Simulation summary

Compound & System & Theory & Remark & Result \\
\hline
CaF2(111) facet & ligand transfer F* + HBr → Br* + HF, which hands Br to a top Ca atom (originally bonded to 7 F), in-plane supercell area: 1.52 nm2 & r²SCAN+rVV10 & not checked against measurements & energy of the most strongly bound state found (relative to the separated reactants) -0.99 eV; reaction energy (from the most strongly bound state found to the separated products) 0.72 eV \\
CdF2(111) & ligand transfer F* + AlCl(CH3)2 → Cl* + AlF(CH3)2, which hands Cl to a top Cd atom (originally bonded to 7 F), 1.50 nm² cell & RPBE//r²SCAN+rVV10 & not checked against measurements & energy of the most strongly bound state found (relative to the separated reactants) -1.59 eV; reaction energy (from the most strongly bound state found to the separated products) 0.85 eV \\
fluorinated α-Al2O3(0001), with 10.2 F per nm² & ligand transfer F* + GaCl3 → Cl* + GaFCl2, which hands Cl to a top Al atom (originally bonded to 2 O and 2 F), 1.37 nm² cell & ωB97M-V//r²SCAN+rVV10 & not checked against measurements; the starting site has a lower form & energy of the most strongly bound state found (relative to the separated reactants) -1.24 eV; reaction energy (from the most strongly bound state found to the separated products) 1.78 eV \\
ZnF2(110) with one added ZnF2 unit & ligand transfer F* + AlCl(CH3)2 → CH3* + AlFCl(CH3), which hands CH3 to the added Zn atom (originally bonded to 5 F), 1.65 nm² cell & RPBE//r²SCAN+rVV10 & not checked against measurements & energy of the most strongly bound state found (relative to the separated reactants) -2.58 eV \\
α-AlF3(01-12) at its sixfold site & ligand transfer F* + Al(C2H5)3 → C2H5* + AlF(C2H5)2, which hands C2H5 to a top Al atom (originally bonded to 6 F), 1.92 nm² cell & r²SCAN+rVV10 & not checked against measurements & energy of the most strongly bound state found (relative to the separated reactants) -2.27 eV \\